[DFT-r2SCAN] SnSiO4 [I41md]: calculated smallest direct gap = 3.262 eV
[PBE0@PBE] HfPtS4 [P2/m], -2.4% biaxial strain in the (100) plane: calculated smallest direct gap = 2.274 eV
[DFT (LDA)] ScIn3O6 [R3, No. 146], +1% strain applied along the [11-20] axis: volume = 12.2 Å³/atom
[DFT (LDA)] cubic antiperovskite Ca3AuN: density of states within about 0.2 eV of the Fermi level = 0.507 states/eV per atom
[PW91] HfNb2Si3 [Cmmm, No. 65]: calculated band gap = 0.00 eV
[WC] Cu2WS4, isolated sheet, in-plane strain: +1%, biaxial: electron affinity = 4.13 eV
[PET-MAD-S 1.6+D3(BJ) (machine-learned potential)] ordered Sr0.5Ca0.5TiO3 [I-42m, No. 121]: volume = 11.4 Å³/atom
[DFT (LDA)] WMo3Te8 [Pmm2] (remark: doubtful): electron effective mass = 0.48 m_e
[DFT-PBEsol] La2FeAlO6 [P4/mmm, No. 123]: volume = 10.8 Å³/atom
[DFT-r2SCAN] Nb8C5 [R-3m, No. 166]: density = 7.691 g/cm³, mean distance to the nearest neighbour = 2.186 Å, lattice constant a = 6.275 Å, lattice constant c = 15.26 Å, mean distance from the Nb site to its first shell of neighbours = 2.196 Å
[DFT-PBEsol] SnMgSiGeN4 [Cm, No. 8], +1% equibiaxial strain in (001) (remark: doubtful): hole mass (harmonic mean over directions) = 0.622 m_e
[DFT (LDA)] Mg4Cl5F3 [P-43m, No. 215] (remark: doubtful: it includes the strain energy of another functional's geometry): formation energy = -2.37 eV/atom
[DFT-PBEsol] FeCo4Ni3 [P-4m2, No. 115]: volume = 10.5 Å³/atom
[DFT-r2SCAN] SnGeSi [Imm2, No. 44] (remark: doubtful): density of states within about 0.2 eV of the Fermi level = 0.031 states/eV per atom
[GFN1-xTB (tight binding)] ordered WS0.75SeTe0.25 [Cm, No. 8], +1.6% strain applied along the [010] axis (remark: doubtful: it relaxed to a cell whose proportions differ from the given one's by over 8%): volume = 18.4 Å³/atom
[DFT-PBEsol] PdCoOS [R3m, No. 160] (remark: doubtful): density of states within about 0.2 eV of the Fermi level = 0.427 states/eV per atom
[DFT-PBE] CsCl [Pm-3m, No. 221], -3% equibiaxial strain in (110): energy relative to the unstrained cell = 6.841 meV/atom, mean in-plane stress, positive in tension = -0.990 GPa
[DFT-HSE06] Na3BiSe3 [P213, No. 198]: calculated smallest direct gap = 2.647 eV
[DFT-PBE] PbTi2SnO6 [R32, No. 155]: formation energy = -2.26 eV/atom
[DFT-r2SCAN] MgSiP2O8 [Amm2, No. 38]: formation energy = -2.53 eV/atom
[SevenNet-l3i5 (machine-learned potential)] PtAuCu2Zn4 [Pmmm]: shear modulus (Hill average) = 23.48 GPa, Young's modulus (Hill average) = 66.59 GPa
[DFT (LDA)] AuAg2PdIn [R3m], -3.6% biaxial strain in the (0001) plane, other dimensions held: density of states within about 0.2 eV of the Fermi level = 0.294 states/eV per atom
[SevenNet-0 (machine-learned potential)] Pt3PdGe2Si2 [Pm] (remark: without LO-TO splitting): highest zone-center phonon = 351 cm-1
[DFT-PBEsol] Mg2ScTa [Pmm2, No. 25], +2% equibiaxial strain in (001): calculated band gap = 0.00 eV